| crystal | case | method | remark | shortest bond length Ti-N [Å] | longest bond length Ti-N [Å] | bond length Ti-Si (to the adsorbate) [Å] |
|---|---|---|---|---|---|---|
| bare, unpassivated (100) TiN | surface Ti atom (bonded to 5 N, and to Si of the adsorbate; level with the adsorbate-free surface's top heavy atom) beside the adsorbed product of the step SiH3(NiPr2) → SiH3* + NiPr2*, coverage 0.86 per nm² | r²SCAN+rVV10 | the product may have lower forms | 2.12 | 2.15 | 2.64 |